Computed values

formula & space group & system & functional & result \\
\hline
B$_2$Al$_3$N$_5$ & Imm2, No. 44 & - & PET-OMat-S (machine-learned potential) & G$_{Hill}$ 156.3 GPa; Hill Young's modulus E$_H$ 384.4 GPa; Voigt-Reuss-Hill Poisson ratio ν$_{VRH}$ 0.230; empirical Vickers hardness estimate 23.60 GPa; longitudinal wave velocity of the polycrystalline aggregate 11.60 km/s; polycrystalline transverse sound velocity 6.872 km/s \\
BaMg$_8$Al$_4$ & I4/mmm, No. 139 & gold substitutional on magnesium (10-fold site), 1/32 substitution & r2SCAN & lattice parameter a 9.998 Å; length of lattice vector c 5.763 Å; average distance from the dopant site to its 10 nearest neighbors 2.951 Å; change in cell volume per atom -1.163 % \\